First-principles data

## La,Sc-codoped polar orthorhombic (Pca2_1) Hf0.5Zr0.5O2 with La on 6.25% and Sc on 6.25% of the cation sites and compensating vacancies on 3.12% of the O sites, fully relaxed, single Hf14Zr14La2Sc2O62 SQS
DFT-LDA results
remark: not checked against measurements; the polar phase is strongly distorted
mean high-frequency relative permittivity: 5.24